Simulation summary

When interstitial Ru in zinc-blende GaP (F-43m) is calculated with DFT-r2SCAN, the shortest Ru–Ga bond length, q = +2 is 2.52 angstrom, the shortest Ru–Ga bond length, q = +1 is 2.49 angstrom and the shortest Ru–Ga bond length, q = 0 is 2.47 angstrom.